Simulation summary

With rev-vdW-DF2, we obtain for PtGe2Te2I2Br2 (P-3m1) a V/N of 30 Å³ per atom.

With DFT (r2SCAN), we obtain for Mg2SnO4 (P4122) a heat of formation of -2.5 eV atom⁻¹.

With the study of a defect (r2SCAN, against HSE06's band edges), we obtain for interstitial H in RbSnBr3 (Pnma) a defect formation energy E_f (EF at midgap, most favorable chemical potentials) of 0.94 eV.

Calculations on NbScC2 (I41/amd, No. 141) (slab: large) with DFT (r2SCAN) (remark: −0.54 eV on another face) yield a Cl adsorption energy (r2SCAN) of -1.14 eV.

Calculations on the (113) surface plane of Bi4O4Se3 (Amm2, No. 38) with r2SCAN+rVV10 yield a surface energy per unit area of 0.6 J m-2.

Calculations on Li2NH (dilithium imide) (Pnma, No. 62) with DFT (r2SCAN) yield a compression modulus of 41 GPa.

With vdW-DF-cx, we obtain for ordered W0.5Mo0.5Te2 (Pnma, No. 62) a V/N of 25 Å³ per atom.

With r2SCAN+rVV10, we obtain for CaCs2H2F2 (I4/mmm, No. 139) a mass density of 3.72 g/cc, a formation energy ΔEcp relative to the most competing phases of -2 meV atom⁻¹ and an atomization energy per atom of 3.49 eV atom⁻¹.

Calculations on Sc7Ta2N7 (I4/mmm) with DFT (r2SCAN) yield a V/N of 12 Å³ per atom.

With DFT (r2SCAN), we obtain for the (101) surface plane of MnCo2N3 (Imm2, No. 44) a surface energy per unit area of 1.4 J m-2.

With hybrid DFT (HSE06), we obtain for CoGa5(BO3)6 (P-1) a calculated bandgap energy of 4.3 eV.

With r2SCAN+rVV10, we obtain for ZnK2Se2 (Ibam, No. 72) a heat of formation of -1.2 eV atom⁻¹.